First-principles data

As measured, AlNTi2 (P63/mmc) has a resistivity of 35.002 μΩ cm (MAX phase, polycrystal, conductivity of a pellet).
Q: What does DFT (PBEsol) give for AlNTi2 MAX phase?
A: The electrical resistivity at 300 K is 18.1 μΩ cm.